Calculated properties

* orthorhombic LaY$_{2}$W$_{2}$N$_{7}$ (space group Cmc2$_{1}$): DFT (r2SCAN) net spin moment 0.00 Bohr magnetons per atom
* Zn3V5O15 (space group P-1): r²SCAN+U (remark: the magnetic order is undecided) net spin moment 0.04 Bohr magnetons per atom
* orthorhombic Sr$_{2}$PN$_{3}$ (space group Cmce): r²SCAN+rVV10 net spin moment 0.00 Bohr magnetons per atom
* cubic K$_{2}$LiCrF$_{6}$ (space group Fm-3m): r²SCAN+U (remark: the magnetic order is undecided) net spin moment 0.00 Bohr magnetons per atom